Calculated properties

MgO₆Zn₅ (space group Cm), -3% [100] uniaxial strain, lateral dimensions fixed
functional: rigid-ion Morse (force field)
energy relative to the unstrained cell: 6.031 meV/atom
uniaxial stress, positive in tension: -5.555 GPa

ordered Sn₀.₂Si₀.₈C (space group I4̄m2), +3.38% [110]/[001] shear strain
functional: PBE
energy relative to the unstrained cell: 7.804 meV/atom
shear stress: 6.412 GPa